Calculated properties

With r2SCAN+SOC, we obtain for Hf3ZrBi2As2 in P3m1 a heat of formation of -0.78 eV per atom. Calculations on SrAg2F8 in I422, no. 97 with vdW-DF-cx yield a heat of formation of -1.95 eV per atom. Calculations on Ni8AgSn3 in P-6m2, no. 187 with r2SCAN (remark: doubtful: it includes the strain energy of another functional's geometry) yield a heat of formation of 0.01 eV per atom. Calculations on SrBi2S4 in R-3m, no. 166 with MACE-MPA-0+D3(BJ) (machine-learned potential) yield a heat of formation of -0.99 eV per atom. Calculations on Zr4RuAu in P4/mmm with rMS-RPBEl yield a heat of formation of -0.46 eV per atom. With RPA@r2SCAN, we obtain for AgTi4 in R-3m a heat of formation of 0.06 eV per atom. With r2SCAN-L, we obtain for Ti6Cr7 in R-3m, no. 166 (remark: doubtful: it includes the strain energy of another functional's geometry) a heat of formation of 0.01 eV per atom. With PBEsol, we obtain for ordered Hf0.5Ti0.5CrN in Pm, no. 6 a heat of formation of -0.95 eV per atom. With SG4, we obtain for YPdAu4 in Cmcm a heat of formation of -0.51 eV per atom. With r2SCAN, we obtain for VSCl in C2/m (remark: doubtful: it includes the strain energy of another functional's geometry) a heat of formation of -1.27 eV per atom. With r2SCAN+D3(BJ), we obtain for TaNbMoS6 in Cm, no. 8 a heat of formation of -1.13 eV per atom. With HSE06, we obtain for ScCoBC in Pmm2, no. 25 (remark: doubtful: it includes the strain energy of another functional's geometry) a heat of formation of -0.19 eV per atom. With MACE-MPA-0 (machine-learned potential), we obtain for RhZn13 in C2/m, no. 12 a heat of formation of -0.13 eV per atom. With LDA, we obtain for LaYNi4Ga2 in P-6m2, no. 187 a heat of formation of -0.56 eV per atom. With mBEEF, we obtain for SnMoSe4 in I4_1md, no. 109 (remark: doubtful: it includes the strain energy of another functional's geometry) a heat of formation of -0.13 eV per atom. With LDA, we obtain for Ti2N2O in P-3m1 (remark: doubtful: it includes the strain energy of another functional's geometry) a heat of formation of -2.12 eV per atom. In the lab, MgGa2 (phase not stated) shows a formation enthalpy of -27.72 kJ/mol (derived from measured fusion and liquid mixing enthalpies, fusion and mixing calorimetry). With PBEsol, we obtain for MgGa2 in I4/mmm, no. 139 a heat of formation of -0.08 eV per atom. With SevenNet-0 (machine-learned potential), we obtain for Gd3Se2F4 in I4/mmm, no. 139 a heat of formation of -3.11 eV per atom. With PET-OMat-S (machine-learned potential), we obtain for CoAgCu6 in Pmm2, no. 25 a heat of formation of 0.13 eV per atom. Calculations on Ba2CoCuN in P4/mmm, no. 123 with PBEsol yield a heat of formation of -0.28 eV per atom. Calculations on Nb5MoCo4 in P4/mmm with SevenNet-l3i5 (machine-learned potential) yield a heat of formation of -0.07 eV per atom. Calculations on Sr2BiNbO6 in C2/m with r2SCAN yield a heat of formation of -2.73 eV per atom. Calculations on BiInSb2Te6 in Imm2, no. 44 with PET-OMat-S (machine-learned potential) yield a heat of formation of -0.10 eV per atom. Calculations on B2 CoFe with r2SCAN yield a heat of formation of -0.23 eV per atom. Calculations on Al3Cu7 in Cm, no. 8 with PET-OMat-S (machine-learned potential) yield a heat of formation of -0.12 eV per atom. Calculations on Pb4CdTe5 in Immm with HSE06 yield a heat of formation of -0.44 eV per atom. Calculations on Nb3VMoC5 in Cm, no. 8 with PET-OMat-S (machine-learned potential) yield a heat of formation of -0.36 eV per atom. Calculations on MoCo5 in Cmmm, no. 65 with r2SCAN yield a heat of formation of 0.14 eV per atom. Calculations on CsCdInP2 in C2/m, no. 12 with PET-MAD-S 1.6 (machine-learned potential) yield a heat of formation of -0.42 eV per atom. Calculations on ordered VMn2Ge0.5Si0.5 in P4/mmm, no. 123 with HSE06 yield a heat of formation of 0.53 eV per atom. With r2SCAN, we obtain for Nb3CoNi2Si3 in P3m1, no. 156 a heat of formation of -0.13 eV per atom. Calculations on V4GaC2As in P-6m2, no. 187 with RPA@r2SCAN yield a heat of formation of -0.56 eV per atom.